DFT results

| Formula | Symmetry | Functional | Result | measured |
|---|---|---|---|---|
| KLi3Se2 | P-3m1 | r2SCAN+rVV10 | volumetric mass density 2.96 g/cm³; energy relative to the most stable decomposition products 38 meV atom⁻¹; E_coh 3.24 eV/atom | - |
| trigonal SnSb | P-3m1, no. 164 | rVV10 | volumetric mass density 6.29 g/cm³; DOS at the Fermi level 0.30 per eV per atom | SnSb (B1, Fm-3m): density 6.94 g/cm³ |
| tetragonal K2TiOF4 | P4/mmm, no. 123 | r2SCAN | volumetric mass density 2.72 g/cm³; E_coh 4.95 eV/atom | - |
| monoclinic ZrO2 | P21/c | r2SCAN+rVV10 | volumetric mass density 5.84 g/cm³; energy relative to the most stable decomposition products -375 meV atom⁻¹; E_coh 7.69 eV/atom | density 5.826 g/cm³ (baddeleyite), cohesive energy 7.59 eV per atom (atomization enthalpy at 298 K, from measured heats, thermochemical cycle) |